Crystal & Symmetry & Functional & Electron-phonon coupling λ with 0.1 electrons per atom in r2SCAN & Logarithmic mean energy of the phonons that couple with 0.1 electrons per atom in r2SCAN [meV] & Superconducting temperature by anisotropic theory with 0.1 electrons per atom in r2SCAN [K] & Superconducting temperature with 0.1 electrons per atom in r2SCAN [K] \\
\hline
YCu2ScTe4 & P2/m & DFT-r2SCAN & 0.32 & 8.7 & 0.1 & 0.0 \\
Ga$_{2}$MgSiAs$_{4}$ & Pmn2$_{1}$ & DFT-r2SCAN & 0.90 & 9.0 & 5.7 & 5.7 \\